First-principles data

ordered Mg₀.₅Zn₀.₅S (space group I4̄2d) | GGA-PBEsol | mean atomic volume: 20.8 A^3/atom
SrPtCuZn (space group R3m) | BLYP | mean atomic volume: 23.2 A^3/atom
Ga₈NP₇ (space group P4̄m2) | GFN1-xTB (tight binding) | mean atomic volume: 21.3 A^3/atom
Na₂Hf₂O₅ (space group C2/m) | PET-OMat-S (machine-learned potential) | mean atomic volume: 17.0 A^3/atom